## Hf4TiC5 [C2/m], Nb-on-Hf substitution (site 2 of 2), 1 in 12
DFT-PBEsol results
electronic DOS in a window of about ±0.4 eV centered on the Fermi energy: 0.171 states/eV per atom

## cubic EuF2(111), 6.6 Å film
DFT-PBEsol results
IP: 1.84 eV